Calculated properties

NbTa$_5$N$_3$ [Cm] | PET-MAD-S 1.6 (machine-learned potential) | bulk modulus 239 GPa
Al$_2$CuNi [P4/mmm] | PBE | density of states within about 0.2 eV of the Fermi level 0.228 states/eV per atom | mean Fermi velocity 9.215 10⁵ m/s
Sn2Si [Imma], -0.5% uniaxial strain along [010] | r2SCAN | volume 30 Å³ per atom
Ge$_5$S$_2$Se$_3$ [C2/m], at 0.5 GPa | r2SCAN | volume 21 Å³ per atom
Ti2P4S [P-6m2] | LDA (remark: doubtful: it includes the strain energy of another functional's geometry) | energy of formation -0.1 eV per atom
FeMoB [Fmmm], +1% biaxial strain in the (001) plane | PBE | density of states within about 0.4 eV of the Fermi level 0.686 states/eV per atom | largest spin moment on one atom 2.017 μB | energy relative to the unstrained cell 2.723 meV/atom | mean in-plane stress, positive in tension 4.053 GPa
gamma-titanium monohydride [P4$_2$/mmc] | PET-MAD-S 1.6 (machine-learned potential) | energy of formation -0.4 eV per atom
Li4WO4 [I4/m] | PBEsol | volume 10 Å³ per atom
Rh2Co3Al5 [P-6m2] | PET-OMat-S (machine-learned potential) | shear modulus (Hill average) 33.11 GPa | Young's modulus (Hill average) 90.05 GPa | elastic constant C11 198.6 GPa | elastic constant C12 89.11 GPa | elastic constant C13 64.51 GPa | elastic constant C33 147.6 GPa
NbAlSb$_2$Cl$_2$ [P2/m], on the lattice of AlNbAs2Cl2 | PBE+D3(BJ) | calculated band gap 0.0 eV
AlGaMn$_2$Ge$_2$ [P4mm] | LDA (VWN) | net moment 0.6 μB per atom
Pb$_7$GeO$_8$ [Cm], -2% biaxial strain in the (001) plane | rev-vdW-DF2 | calculated smallest direct gap 1.148 eV